- hexagonal HfZrC2 (space group P63/mmc): PET-OMat-S (machine-learned potential) heat of formation -0.84 eV/atom
- triclinic InHSe (space group P-1): r2SCAN+D3(BJ) hole effective mass (harmonic mean over directions) 2.034 m_0
- tetragonal Ba2ZrTiO6 (space group P4mm), m/n superlattice, m = 2, n = 2: DFT (PBEsol) electron effective mass m* 0.66 m_0
- orthorhombic OsN2 (space group Pnnm): HSEsol theoretical E_gap 0.00 eV